DFT results

r²SCAN predicts that an O atom (bonded to 1 Ga and 3 Zn; 2.89 Å from the defect) at interstitial H (charge +1; as a hydroxyl; nearest metals Zn at 2.4 Å, Zn at 2.4 Å, Zn at 2.4 Å, Zn at 2.7 Å and Ga at 2.7 Å) in amorphous Ga-Zn oxide (Ga:Zn = 1:1) (remark: not checked against measurements; a learned potential made the glass; without the cell's charged background, about 0.2 eV higher per unit of positive charge; with the core hole its sign may differ) has an initial-state ΔBE(O 1s) vs. the O mean in the defect-free film of 0.22 eV and an initial-state chemical shift of the O 1s XPS binding energy from the same atom's defect-free value of 0.38 eV.